Calculated properties

1. Ca₂PtAu₃Ge₄ [P4̄m2]: DFT-r2SCAN density of states at the Fermi energy 0.43 per eV per atom